First-principles data

* VNbO4 (space group C2/c), (010) surface, 10.0 Å film: HSE12 IP 7.13 eV
* diindium pentatelluride (space group No. 12), sheet, 4L: r2SCAN+D3(BJ)-ATM IP 5.10 eV
* HfSeHBr, sheet: GGA-PBEsol (remark: doubtful) IP 6.09 eV
* RbAg3Te2 (space group C2/m), (110) surface, 4.3 Å film: rev-vdW-DF2 IP 4.45 eV
* PdSeO3 (space group C2/m), sheet, 1 layer: rVV10 IP 4.84 eV
* RbLaS2 (11-20) (space group No. 166), film thickness 4.3 Å: GGA-PBEsol IP 4.66 eV
* PdSe6I2, sheet: DFT-LDA IP 5.45 eV
* NiO2 (space group P63mc), sheet, 4 layers: HSE06+D3 IP 9.60 eV
* K2NiF4-type Ba2ZrO4 (100), film thickness 4.2 Å: r2SCAN+D3(BJ)-ATM IP 3.97 eV
* ScCuOS (101) (space group No. 129), film thickness 13.2 Å: DFT-LDA IP 4.75 eV
* Mg2CdZn2Se5 (100) (space group No. 44), film thickness 4.1 Å: GGA-PBEsol IP 5.98 eV
* ZrSnS4 (110) (space group No. 74), film thickness 5.1 Å: optB88-vdW IP 5.92 eV
* SrCo4Ge6, (001) film, ~8 Å thick, indexed on the ordered crystal's axes: vdW-DF-C09 IP 4.22 eV
* MgZn2Te3 (space group I-4m2), (100) surface, 4.4 Å film: DFT-LDA IP 5.74 eV
* K2NaI3 (100) (space group No. 71), film thickness 9.5 Å: SCAN+rVV10 IP 5.71 eV
* lutetium niobate (001) (space group No. 12), film thickness 20.2 Å: r²SCAN IP 7.66 eV
* KZnSb (11-20) (space group No. 187), film thickness 9.0 Å: r2SCAN+SOC IP 3.72 eV
* tetragonal BaO2 (space group I4/mmm), (100) surface, 15.1 Å film: r²SCAN IP 3.68 eV
* Cs2MgI4 (100) (space group No. 139), film thickness 5.8 Å: r²SCAN IP 5.51 eV
* RbHgF2Br (space group P21/m), (110) surface, 3.9 Å film: GGA-PBEsol IP 7.01 eV
* Cd2HgS3 (space group Cmc21), (100) surface, 6.2 Å film: GGA-PBEsol IP 5.89 eV
* InSbTe2 (11-20) (space group No. 160), film thickness 10.7 Å: WC IP 4.09 eV
* Rb2AsOF5 (100) (space group No. 107), film thickness 11.8 Å: r²SCAN IP 6.49 eV
* In2BP3 (100) (space group No. 119), film thickness 7.5 Å: HSE IP 4.88 eV
* Ta3TeI7 (space group No. 186), sheet, 2L: DFT-LDA (remark: doubtful) IP 5.40 eV
* CdAt2 (space group P-3m1), sheet, 3 layers: HSE06+D3 IP 6.34 eV
* Ca2PbSnO6, (010) film, about 12 Å thick (on the ordered crystal's own axes), with S for the outermost O: HSE IP 7.39 eV
* InCdTiCl6 (space group P312), (11-20) surface, 9.9 Å film: GGA-PBEsol IP 4.66 eV
* cubic Zr2C (space group Fd-3m), (001) surface, 4.7 Å film: vdW-DF3-opt1 IP 3.75 eV
* SrGeV2O8 (100) (space group No. 12), film thickness 8.4 Å: HSE IP 7.41 eV
* rhombohedral barium bismuthate (10-10) (space group No. 148), film thickness 7.1 Å: AM05 IP 4.71 eV
* La2Ni2O5 (101) (space group No. 84), film thickness 8.3 Å: HSE IP 5.35 eV